{"compound": "monoclinic gallium sesquioxide", "system": "complex formed by an indium substitutional on gallium and a magnesium substitutional on gallium, charge 0, spin 1/2, on the Ga site with 6 O at a mean 2.00 Å and the Ga site with 6 O at a mean 2.00 Å, about C1 symmetry, nucleus: Ga with 4 O at 1.81 to 1.91 Å, 1.91 Å from the atom with the most spin", "method": "DFT-HSE06", "quadrupole coupling eQVzz/h of ⁶⁹Ga [MHz]": 33.5, "field-gradient asymmetry η": 0.25, "net spin on the atom (in its Voronoi cell) [electrons]": -0.005, "net s spin on the atom (in its PAW sphere) [electrons]": -0.005, "net p spin on the atom (in its PAW sphere) [electrons]": -0.010, "net d spin on the atom (in its PAW sphere) [electrons]": 0.006}
{"compound": "wurtzite gallium mononitride", "space_group": "P63mc, #186", "system": "complex formed by an indium substitutional on gallium and a lithium substitutional on gallium, charge -1, spin 1/2, about Cs symmetry, nucleus: Ga with 4 N at 1.93 to 1.96 Å, 1.94 Å from the atom with the most spin, mean of 2 alike", "method": "r²SCAN on HSE06 geometries", "quadrupole coupling eQVzz/h of ⁶⁹Ga [MHz]": 14.6, "net spin on the atom (in its Voronoi cell) [electrons]": -0.006}